DFT results

According to r2SCAN+rVV10, a substrate-free Hf0.5Zr0.5O2 film 8 cation layers thick, cut parallel to the (100) plane of the tetragonal P42/nmc crystal (indexed on a 3.6 × 3.6 × 5.2 Å cell, Hf and Zr in alternate planes, with 1 × (O replaced by NH) on each face per 37 Å² cell) (remark: not checked against measurements; the bare film is only metastable; it may have no barrier to the lower form; only metastable) has an energy per O-to-NH exchange on the clean film by reaction with NH3 and loss of H2O (products minus reactants) of 0.868 eV. At the r2SCAN on r2SCAN+rVV10 geometries level, an isolated slab with 8 metal-atom layers built from bulk ferroelectric Pca21 HfO2 in the (101) orientation (polar axis c, with 3 HCl taken up on each face per 36 Å² cell) (remark: not checked against measurements; includes the effect of the field from its faces' net charge; the bare film is only metastable; it may have no barrier to the lower form; only metastable) shows an E_ads per HCl on the clean slab (negative if exothermic) of -1.450 eV. At the r2SCAN+rVV10 level, an isolated slab with 8 metal-atom layers built from bulk ferroelectric Pca21 ZrO2 in the (101) orientation (polar axis c, 1×2 cell, with 1 × (O²⁻ added on the positive face and O²⁻ taken off on the negative face) per 74 Å² cell) (remark: not checked against measurements; the bare film is only metastable) shows an energy of the modified slab minus that of the bare slab, per pair of charges added to the faces of -1.742 eV and a Δ(E_vac − E_VBM) relative to the bare film (bulk VBM, mean of the two faces) of -0.23 eV.